Ta₂NiO₆ (P4₂/mnm)
functional: r²SCAN+U
shear modulus: 95.4 GPa
Young's modulus: 248 GPa
Poisson ratio: 0.30
density: 8.41 g/cm³
hydrostatic bulk modulus: 208 GPa
universal anisotropy index: 1.3

AgBa₂O₂F (R-3m)
functional: r2SCAN
shear modulus: 13.0 GPa
Young's modulus: 36.0 GPa
Poisson ratio: 0.38
density: 5.32 g/cm³
hydrostatic bulk modulus: 48.0 GPa
universal anisotropy index: 0.24

FePdAl2 (P4/mmm)
functional: r2SCAN
shear modulus: 94.6 GPa
Young's modulus: 234 GPa
Poisson ratio: 0.24
density: 6.91 g/cm³
hydrostatic bulk modulus: 148 GPa
universal anisotropy index: 0.30

ScMoAl (Imma)
functional: r2SCAN
shear modulus: 69.6 GPa
Young's modulus: 178 GPa
Poisson ratio: 0.27
density: 5.17 g/cm³
hydrostatic bulk modulus: 131 GPa
universal anisotropy index: 0.26

Zr₃Hf₂Sc₃ (Immm)
functional: r2SCAN
shear modulus: 34.3 GPa
Young's modulus: 89.7 GPa
Poisson ratio: 0.31
density: 6.81 g/cm³
hydrostatic bulk modulus: 78.3 GPa
universal anisotropy index: 0.63

BiMnO₅P (P-1)
functional: r²SCAN+U
shear modulus: 33.3 GPa
Young's modulus: 85.9 GPa
Poisson ratio: 0.29
density: 5.91 g/cm³
hydrostatic bulk modulus: 63.5 GPa
universal anisotropy index: 2.3

Al₂Bi₂BaO₇ (R32)
functional: r2SCAN
shear modulus: 20.9 GPa
Young's modulus: 55.9 GPa
Poisson ratio: 0.34
density: 5.63 g/cm³
hydrostatic bulk modulus: 55.6 GPa
universal anisotropy index: 0.81

Sn₂AuPd₂ (P3m1)
functional: r2SCAN
shear modulus: 17.4 GPa
Young's modulus: 49.6 GPa
Poisson ratio: 0.43
density: 11 g/cm³
hydrostatic bulk modulus: 114 GPa
universal anisotropy index: 2.3